formula, space group, system, method, remark, result, experiment
AlB2-type TiB2, P6/mmm, +2.4% biaxial strain in the (10-10) plane, DFT (PBEsol), -, "near-Fermi-level density of states (DOS, window half-width ≈ 0.2 eV) 0.137 states/eV per atom; total energy per atom referenced to zero strain 18.87 meV per atom; mean in-plane stress σ_∥ (positive = tensile) 14.34 GPa", -
MnSn2 (manganese distannide), P4/mmm, -, DFT-LDA, not the ground state, "near-Fermi-level density of states (DOS, window half-width ≈ 0.2 eV) 0.798 states/eV per atom; mean Fermi velocity ⟨v_F⟩ 4.781 10⁵ m/s; spin polarisation near the Fermi level -25.40 %; largest local spin magnetic moment μ_spin 3.290 Bohr magnetons", "MnSn2 (tetragonal, I4/mcm): ordered moment = 2.3 μB (for Mn, neutron diffraction)"